Simulation summary

1. pristine iridium (111) substrate, surface Ir atom (bonded to 9 Ir, and to Ru of the adsorbate; level with the adsorbate-free surface's top heavy atom; one of 4 alike) beside the adsorbed product of the step Ru(EtCp)2 → Ru(EtCp)* + EtCp*, adsorbate coverage of 0.98 per nm²: r2SCAN+rVV10 (remark: the product may have lower forms) shortest bond length Ir-Ir 2.70 Å, longest bond length Ir-Ir 2.73 Å, bond length Ir-Ru (to the adsorbate) 3.17 Å